DFT results

| crystal | case | theory | remark | result |
|---|---|---|---|---|
| slab model of the orthorhombic Pca21 Hf0.5Zr0.5O2 (100) surface (free-standing, 6 cation layers) | P along c, Hf and Zr ordered on alternate planes, F substituted for 2 O per 26 Å² on each face, 2 F per O removed | r2SCAN+rVV10 | not checked against measurements | mean bond length of F bound to 1 cation (at the polarization's negative face) 1.89 Å; mean Bader charge of F bound to 1 cation (at the polarization's negative face) -0.65 e; mean bond length of F bound to 2 cations (at the polarization's negative face) 2.10 Å; mean Bader charge of F bound to 2 cations (at the polarization's negative face) -0.74 e; mean bond length of O bound to 3 cations (at the polarization's negative face) 2.12 Å; mean Bader charge of O bound to 3 cations (at the polarization's negative face) -1.33 e |
| slab model of the orthorhombic Pca21 ZrO2 (011) surface (free-standing, 8 cation layers) | polar direction [001], 1×2 periodicity, adsorbed F⁻ (positive face) and F substituting for lattice O (negative face), each at 3 per 76 Å² cell | r2SCAN+rVV10 | not checked against measurements; it may have no barrier to the lower form; only metastable | mean bond length of F bound to 1 cation (at the polarization's positive face) 1.92 Å; mean Bader charge of F bound to 1 cation (at the polarization's positive face) -0.71 e; mean bond length of F bound to 2 cations (at the polarization's positive face) 2.19 Å; mean Bader charge of F bound to 2 cations (at the polarization's positive face) -0.79 e; mean bond length of O bound to 2 cations (at the polarization's positive face) 2.01 Å; mean Bader charge of O bound to 2 cations (at the polarization's positive face) -1.27 e |
| slab model of the orthorhombic Pca21 HfO2 (010) surface (free-standing, 6 cation layers) | P ∥ c, 1 × (O → 2 F) per face, 26 Å² cell | r2SCAN+rVV10 | not checked against measurements | mean bond length of F bound to 1 cation (at the surface) 1.91 Å; mean Bader charge of F bound to 1 cation (at the surface) -0.69 e; mean bond length of F bound to 2 cations (at the surface) 2.09 Å; mean Bader charge of F bound to 2 cations (at the surface) -0.74 e; mean bond length of O bound to 2 cations (at the surface) 1.96 Å; mean Bader charge of O bound to 2 cations (at the surface) -1.20 e |